Computed values

ZrHf2Se2Te4 in P3m1, #156, uniaxial strain ∥ [11-20]: +1.6% / mBEEF / calculated E_gap 0.00 eV
half-Heusler PdTiGe, ε_biax = +1.5% in the (110) plane, all other strains zero / revPBE0 / calculated E_gap 1.54 eV